First-principles data

- Hf₂CdMgO₆ [Amm2, No. 38]: r2SCAN mean bond length at the Mg site for 8-fold coordination 2.372 Å